Q: What does r2SCAN+rVV10 give for one NO molecule in low-density amorphous SiO2 (at the transition state in the bottleneck of one simulation cell, centered 2.93 Å from the nearest atom of the unperturbed glass, shortest contact N···O 2.95 Å) (remark: the glass is a bond-switching model; the search can miss sites where the gas takes an electron or reacts; what the saddle joins is unconfirmed; the top is approximate, as no saddle converged)?
A: The highest harmonic frequency of the guest (host atoms fixed) is 2000 1/cm, the 2nd highest harmonic frequency of the guest (host atoms fixed) is 170 1/cm, the 3rd highest harmonic frequency of the guest (host atoms fixed) is 90 1/cm and the harmonic vibrational frequency of the guest's 4th highest mode with the glass atoms frozen is 50 1/cm.

Q: What does r2SCAN+rVV10 give for one Kr atom in GeS2 glass (at the transition state in the bottleneck of one simulation cell, centered 1.85 Å from the nearest atom of the unperturbed glass, shortest contact Kr···S 3.29 Å) (remark: a learned potential made the glass)?
A: The highest harmonic frequency of the guest (host atoms fixed) is 100 1/cm and the 2nd highest harmonic frequency of the guest (host atoms fixed) is 50 1/cm.

Task: estimate the r2SCAN+rVV10 result for one H2 molecule in Ta3N5 glass (most favorable site in one cell, center to nearest glass atom 2.48 Å before insertion, shortest contact after insertion 2.41 Å for H–N, no thermal motion) (remark: a learned potential made the glass; for the intact gas, which may also react with the glass).
Answer: highest harmonic frequency of the guest (host atoms fixed) 4190 1/cm, 2nd highest harmonic frequency of the guest (host atoms fixed) 660 1/cm, 3rd highest harmonic frequency of the guest (host atoms fixed) 650 1/cm, harmonic vibrational frequency of the guest's 4th highest mode with the glass atoms frozen 560 1/cm, harmonic vibrational frequency of the guest's 5th highest mode with the glass atoms frozen 390 1/cm and harmonic vibrational frequency of the guest's 6th highest mode with the glass atoms frozen 290 1/cm

Q: What does r2SCAN+rVV10 give for one Ar atom in GeO2 glass (at one cell's bottleneck, in a ring of 7 Ge and 7 O atoms, centred 2.36 Å from the nearest atom of the undisturbed glass, closest contact Ar to O 2.77 Å, at the transition state) (remark: a learned potential made the glass)?
A: The highest harmonic frequency of the guest (host atoms fixed) is 200 1/cm and the 2nd highest harmonic frequency of the guest (host atoms fixed) is 120 1/cm.

Q: What does r2SCAN+rVV10 give for one HCl molecule in amorphous TiSi2O6 (at one cell's lowest site, centred 2.96 Å from the nearest atom of the undisturbed glass, closest contact H to O 1.66 Å, at rest) (remark: a learned potential made the glass; for the intact gas, which may also react with the glass)?
A: The highest harmonic frequency of the guest (host atoms fixed) is 2290 1/cm, the 2nd highest harmonic frequency of the guest (host atoms fixed) is 650 1/cm, the 3rd highest harmonic frequency of the guest (host atoms fixed) is 550 1/cm, the harmonic vibrational frequency of the guest's 4th highest mode with the glass atoms frozen is 150 1/cm, the harmonic vibrational frequency of the guest's 5th highest mode with the glass atoms frozen is 90 1/cm and the harmonic vibrational frequency of the guest's 6th highest mode with the glass atoms frozen is 40 1/cm.

Q: What does r2SCAN+rVV10 give for one triplet O2 molecule in Y2Si2O7 glass (most favorable site in one cell, center to nearest glass atom 2.4 Å before insertion, shortest contact after insertion 2.65 Å for O–Y, no thermal motion) (remark: a learned potential made the glass; the search can miss sites where the gas takes an electron or reacts)?
A: The highest harmonic frequency of the guest (host atoms fixed) is 1590 1/cm, the 2nd highest harmonic frequency of the guest (host atoms fixed) is 210 1/cm, the 3rd highest harmonic frequency of the guest (host atoms fixed) is 190 1/cm, the harmonic vibrational frequency of the guest's 4th highest mode with the glass atoms frozen is 180 1/cm, the harmonic vibrational frequency of the guest's 5th highest mode with the glass atoms frozen is 150 1/cm and the harmonic vibrational frequency of the guest's 6th highest mode with the glass atoms frozen is 100 1/cm.